Simulation summary

Crystal	Symmetry	System	Method	Remark	Result
Mg4PtCu(100) surface	I422, No. 97	6.4 Å thick	HSE12s	doubtful: it includes the strain energy of another functional's geometry	surface energy γ 1.1 J/m²
Al8Ge	I4/mmm, No. 139	Va_Al^{×} defect (next to 11 Al and 1 Ge), 27-atom supercell	r2SCAN	doubtful	DOS near E_F (about ±0.4 eV) 0.391 states/eV per atom
CaMg5As4	P-3m1	-	HSE06	-	ΔH_f -0.9 eV atom⁻¹
In6Ga6As11P	Amm2, No. 38	-	r2SCAN	-	electron effective mass 0.04 m₀
sodium gallate	-	slab model of the (010) surface, thickness ~7 Å, Ag replacing the outermost Na atoms	PBEsol	-	ionisation energy 6.0 eV
Hf4Ti3C2N5	R3m, No. 160	-	r2SCAN	-	DOS near E_F (about ±0.4 eV) 0.302 states/eV per atom
zinc-blende beryllium selenide	F-43m, No. 216	Ir_Be defect, 1/27 substitution	PBEsol	doubtful	total magnetic moment per cell 0.185 μ_B; largest single-site spin moment (m_max) 0.079 μ_B
silver lanthanum tungstate	I-4, No. 82	-	r2SCAN	doubtful	electron effective mass 1.48 m₀